Computed values

We ran r2SCAN meta-GGA on MnFeAl2 (space group I4/mmm) and found that its ρ is 5.12 g/cm3, its energy relative to competing phases is -7 meV per atom, its cohesive energy (E_coh) is 4.06 eV per atom and its DOS at EF is 0.48 per eV per atom.
When LaNbSiH (space group P4/nmm) is calculated with r2SCAN meta-GGA, the cell volume per atom is 18.3 Å^3/atom.
When Mg5O4F2 (space group P-3m1) is calculated with vdW-DF3-opt2, the calculated smallest direct bandgap minus fundamental bandgap of an isolated layer is 0.00 eV, the depth of the highest occupied state below the vacuum level in an isolated layer is 7.87 eV, the work function difference ΔΦ between the two faces of a free-standing layer is 0.00 eV, the calculated band gap increase from bulk to freestanding monolayer is 0.11 eV and the net sheet magnetisation of a free-standing layer is 0 μB per nm².
When bismuth manganite (BiMnO3) (space group C2/c) (element: Mn) is calculated with PBEsol+U+V, the average U value from linear response theory is 7.51 eV, the average intersite interaction V with the ligands from linear-response theory is 1.04 eV and the d-orbital contribution to the valence band maximum from PBEsol+U+V is 17 %.
We ran DFT (PBE) on YbClF (space group P4/nmm) and found that its ρ is 7.02 g/cm3, its energy relative to competing phases is -15 meV per atom and its cohesive energy (E_coh) is 4.42 eV per atom.
When MgTa2B6 (space group P6/mmm) is calculated with DFT (PBE), the magnetic moment is 0.00 Bohr magnetons per atom.
When NaLaMg2Pb2 (space group P4/nmm) is calculated with r2SCAN meta-GGA, the ρ is 5.92 g/cm3, the energy relative to competing phases is -11 meV per atom, the cohesive energy (E_coh) is 2.80 eV per atom and the DOS at EF is 0.43 per eV per atom.
When RaBaHf2O6 (space group P4/mmm) is calculated with HSE06 hybrid DFT, the E_f is -3.41 eV per atom.